First-principles data

The etch step (*Si)Si(OH)3 + H2O(g) + NH3(g) → *SiH + NH3(g) + Si(OH)4(g) (H2O breaking the last Si-Si back bond, with NH3 as the proton's relay; once the site has reacted with 2 H2O) on Si(110), with one H on each top Si atom (1.25 nm² cell) was studied in HSE06-D3(BJ)//r²SCAN+rVV10 with a CCSD(T) cluster correction (remark: r2SCAN+rVV10 missed its lab check on barriers; a higher saddle may lie on the way; the saddle covers only a later part of the step), where its barrier height above the first point on the reaction path equals 0.83 eV and its transition-state energy relative to the separated reactants equals -0.79 eV.
The etch step (*O)2SiF(OH) + HF(g) + H2O(g) → (*O)SiF2(OH) + *OH + H2O(g) (HF breaking the Si-O back bond, with H2O as the proton's relay) on amorphous SiO2 with a surface OH concentration of 4.1 × 10¹⁴ cm⁻² (initial bond lengths at one Si site: Si–F 1.59 Å, Si–O 1.59, 1.61, 1.63 Å, cell area 1.45 nm²) was studied in ωB97M-V//r²SCAN+rVV10 with a CCSD(T) cluster correction (remark: r2SCAN+rVV10 missed its lab check on barriers; one patch of a glass that a learned potential made; one site of one small amorphous model; the reference surface relaxed to a lower form; the surface is metastable, as it has a lower form), where its E(TS) − E(adsorbed state) equals 0.42 eV.
Within rev-vdW-DF2//r²SCAN+rVV10, the reaction O-Y(MeCp)2* + H2O → O-Y(MeCp)(OH)* + MeCpH (co-reactant's ligand exchange; following O-H* + Y(MeCp)3 → O-Y(MeCp)2* + MeCpH; the grafted Y is bonded to one O and one OH of the surface) on hydroxylated (111) surface of bixbyite-type Y2O3, bearing 3.1 bridging OH groups per square nanometre (1.94 nm² surface cell) (remark: r2SCAN+rVV10 missed its lab check on barriers; the barrier may be largely the molecule's release from another site) is found to have a barrier height referenced to the adsorbed state of 0.95 eV, a transition-state energy relative to the separated reactants of -0.01 eV and a reverse barrier from the adsorbed products of 0.24 eV.
Within HSE06-D3(BJ)//r²SCAN+rVV10 with a CCSD(T) cluster correction, the etch step (*Ge)SiH2F → *GeF + SiH2(g) (SiH2 leaving) on Ge(111), with one H on each top Ge atom (1.25 nm² cell) (remark: r2SCAN+rVV10 missed its lab check on barriers; a lower path may exist; other bonds change too; the products lie above the transition state; the saddle covers only part of the step) is found to have a kinetic barrier of 3.00 eV and a ΔE_overall (maximum of later-state minus earlier-state energy, incl. desorption) of 3.76 eV.
Within RPBE//r²SCAN+rVV10, the reaction InMe3 → InMe2* + Me* (dissociative adsorption) on (2×1) oxygen-covered W(110) surface at half-monolayer coverage in threefold sites (1.13 nm² surface cell) (remark: r2SCAN+rVV10 missed its lab check on barriers; a barrierless path may exist) is found to have a barrier height referenced to the adsorbed state of 0.10 eV, a transition-state energy relative to the separated reactants of 0.54 eV, a reverse barrier of 0.63 eV and an overall activation energy, largest rise from any state to a later one of 0.54 eV.
The reaction GaCl3(g) → GaCl2* + Cl* (dissociative adsorption) at two atoms of one trimer (bare As and bare As) on bare InAs(111)B surface in its (2×2) phase (1.92 nm² surface cell) was studied in rev-vdW-DF2//r²SCAN+rVV10 (remark: r2SCAN+rVV10 missed its lab check on barriers), where its barrier height referenced to the adsorbed state equals 1.18 eV, its transition-state energy relative to the separated reactants equals 0.29 eV and its reverse barrier equals 0.71 eV.
The reaction Sn-O + CH3OH → Sn-OCH3 + H-O of one molecule with one Sn-O bond in amorphous-phase SnO2 (for the bond with the lowest-energy transition state found) was studied in rev-vdW-DF2 on r²SCAN+rVV10 geometries (remark: barely checked against measurements; a learned potential made the glass; probably about 0.2 eV too low, to judge by coupled cluster on molecules; the search is unsure in glasses with a metal; the molecule may have easier ways to react; the attacked bond doesn't fully break; includes the molecule's move from another atom, where it may react more easily), where its E_act with respect to the molecule's most favorable state next to the bond equals 0.45 eV.
The reaction GeH4(g) + H* → GeH3* + H2(g) (exchange with a surface group; the molecule's Ge atom gives one of its own H atoms to the leaving group, and takes the surface's) at a surface N atom on AlN (000-1) surface, H-covered (H atop 3 of 4 outermost atoms, 1.00 nm² lateral cell) was studied in RPBE//r²SCAN+rVV10 (remark: not checked against measurements; a lower path may exist), where its Ea from an intermediate equals 2.82 eV, its transition-state energy relative to the separated reactants equals 2.83 eV and its reverse barrier from the adsorbed products equals 2.34 eV.